Computed values

Formula; Space group; System; Functional; Formation energy of a 5 nm particle, from slabs that a learned potential relaxed and DFT didn't [eV per atom]
SnSc4N3; P63/mmc; -; r2SCAN, with faces that a learned potential relaxed and DFT didn't; -1.594
Zn3Al2Se6; C2; -; r2SCAN+rVV10, with faces that a learned potential relaxed and DFT didn't; -0.782
Sc5Sb2; Cmcm; -; r2SCAN+rVV10, with faces that a learned potential relaxed and DFT didn't; -0.532
ZnNaRbP2O7; P21/c; -; r2SCAN, with faces that a learned potential relaxed and DFT didn't; -2.296
Hg2GeSiAs4; I-4; -; r2SCAN+rVV10, with faces that a learned potential relaxed and DFT didn't; 0.124
Zn5Fe2; P3m1; -; r2SCAN, with faces that a learned potential relaxed and DFT didn't; 0.143
Cu4KAs2; R-3m; -; r2SCAN, with faces that a learned potential relaxed and DFT didn't; -0.108
V2CuO6; P-1; -; r2SCAN+U, with faces that a learned potential relaxed and DFT didn't; -1.915
CuSrF4; I4/mcm; -; r2SCAN+U, with faces that a learned potential relaxed and DFT didn't; -3.009
Ag4K2S3; C2/m; -; r2SCAN+rVV10, with faces that a learned potential relaxed and DFT didn't; -0.522
Co21Ge2B6; Fm-3m; -; r2SCAN, with faces that a learned potential relaxed and DFT didn't; 0.100
GaNi2Ce; Pmma; -; r2SCAN+rVV10, with faces that a learned potential relaxed and DFT didn't; -0.299
HfCa2O4; Pbam; -; r2SCAN, with faces that a learned potential relaxed and DFT didn't; -3.383
Pr12Ni6Bi; Im-3; face: (1 0 0); r2SCAN+rVV10, with faces that a learned potential relaxed and DFT didn't; -0.044
Co2O5P; I41/amd; face: (0 0 1); r2SCAN, with faces that a learned potential relaxed and DFT didn't; -1.656
Hf3SnO8; P1; -; r2SCAN, with faces that a learned potential relaxed and DFT didn't; -3.120